Calculated properties

Calculations on the reaction Ru(EtCp)(dmpd) → C14H19Ru* + H* (by C-H scission; Ru(EtCp)(dmpd) = (2,4-dimethylpentadienyl)(ethylcyclopentadienyl)ruthenium) at a full inhibitor layer of butanal (bound by butanal → C4H7O* + ½ H2; 3.8 per nm²) on Ru (0001), bare (surface cell area 1.57 nm²) with r2SCAN+rVV10 yield a transition-state Bader charge of the reacting Ru atom of 0.09 e, a transition-state Bader charge of the reacting C atom of -0.13 e and a transition-state Bader charge of the reacting H atom of -0.07 e.